Computed values

1. methyl-functionalized amorphous SiO2 (model of SiOCH) with 2.8 Si-CH3/nm² and 1.4 OH/nm², triisobutylaluminium adsorbed, cell footprint 1.45 nm², gas pressure set to 10 Pa: transition-state theory on HSE06-D3(BJ)//r²SCAN+rVV10 (remark: not checked against measurements; crowded by its periodic images; one patch of a glass that a learned potential made; the slab may have a lower form) log10 θeq of the intact molecule at 250 °C, neglecting reactions -3.3